| crystal | space group | case | functional | remark | result |
|---|---|---|---|---|---|
| bare Co(0001) substrate | - | ordered monolayer of the thiol C12H26S (R-SH → RS* + ½ H2, R = dodecyl), 4.76 molecules/nm², 1 per cell | optB88-vdW on rev-vdW-DF2 geometries | not checked against measurements; uncertain by about 0.2 μB | Δμ_spin of the ferromagnetic slab (coated − uncoated) -0.7 μB per molecule |
| α-cristobalite SiO2(101) at a coverage of 4.9 NH2 nm⁻² | - | band of the antisymmetric Si-C stretch of CH3 bonded to Si (mixed with the symmetric Si-N stretch of NH bonded to two Si; the higher in wavenumber of 2 such; one mode per cell) at the reacting site after the step N-H* + SiMe3(NMe2) → N-SiMe3* + HNMe2, 1.6 nm² supercell | PBEsol | one of several forms of this termination; the product may have lower forms | mean length of the bonds involved in the stretch 1.875 Å |
| aminated m-HfO2(001) surface with bridging NH2 and bridging OH coverages of 3.8 and 3.8 nm⁻², respectively | - | Xe atom (no bond to the surface) of reacted XeF2 (split into Xe (with no bond to the surface) and 2 × F (on Hf)), adsorption density 0.95 nm⁻² | r2SCAN on r2SCAN+rVV10 geometries | the surface is metastable, as it has a lower form; other products may be lower | ground-state QTAIM charge of Xe 0.01 e; Q_Bader of Xe (final state, incl. core-hole charge) 0.97 e; change in adsorbate Bader electron population from the ground state to the core-hole state (overestimates electron transfer) 0.09 |
| InP (indium monophosphide) | F-43m, no. 216 | ordered alloy with silicon at a site fraction x = 1/8 on the phosphorus sublattice, F-43m In8P7Si cell, zero net charge, [111] tensile loading, transverse and shear stresses relaxed | r²SCAN | - | dilatation at 1% applied strain in tension 0.4 %; dilatation at 2.5% applied strain in tension 1.0 %; dilatation at 5% applied strain in tension 2.3 %; dilatation at 7.5% applied strain in tension 3.7 %; dilatation at 10% applied strain in tension 5.3 %; dilatation at 12.5% applied strain in tension 7.1 % |
| amorphous mixed oxide of indium, gallium and zinc in the atomic proportions 1:1:2 | - | O atom (neighbours Ga at 1.92 Å (which has 4 O), Zn at 1.97 Å (4 O), Zn at 1.99 Å (4 O), Zn at 2.05 Å (4 O); 2.48 Å from the defect) at an O vacancy (charge +2; the missing O was bonded to 1 In and 3 Zn; nearest metals Zn at 2.0 Å, Zn at 2.0 Å, Zn at 2.3 Å, In at 2.4 Å and In at 3.3 Å), 1 eV line broadening, absolute energy scale set by the measured peak of ZnO | r2SCAN with half a core hole | not checked against measurements; a learned potential made the glass; includes a lasting rearrangement of the glass | σ_peak (O K-edge absorption, 1st of 2 peaks) 1.34 Mb; O K-edge absorption cross section at the 2nd of 2 peaks 0.51 Mb |
| amorphous indium zinc oxide with an atomic In:Zn ratio of 1:1 | - | O atom (neighbours Zn at 1.91 Å (which has 4 O), Zn at 1.91 Å (4 O), In at 2.11 Å (5 O); 3.05 Å from the defect) at interstitial H (charge -1; as H on metal; nearest metals Zn at 1.6 Å, Zn at 1.7 Å, In at 3.3 Å, Zn at 3.5 Å and In at 3.6 Å) | r²SCAN | not checked against measurements; a learned potential made the glass; usually not the lowest form at this charge; without the cell's charged background, about 0.2 eV higher per unit of positive charge; with the core hole its sign may differ | O 1s XPS binding energy shift (initial-state approximation) referenced to the mean of all O sites in the defect-free film -0.40 eV; initial-state oxygen 1s core-electron binding energy minus that of the same atom without the defect -0.46 eV |
| Hf(cyclo[CCHCHCHCH])(N(CH3)2)3 adsorbed on Si-terminated HfSi(210) (axes b < c < a) | - | - | rev-vdW-DF2 | this method missed its lab check; an adsorbate's ring lies on the surface, and has nearly left its metal | E_form using solid Hf and CH4, NH3 and H2 gases as references 6.47 eV |
| clean AlN(10-10) slab | - | I atom (bonded to Al of the surface) of reacted SiH2I2 (split into H2ISi (on Al and N) and I (on Al)), adsorption density 1.08 nm⁻² | r2SCAN+rVV10 | other products may be lower | distance from adsorbate I to the bonded surface Al atom 2.60 Å; height along the surface normal, measured from the adsorbate-free slab's topmost heavy atom 2.5 Å |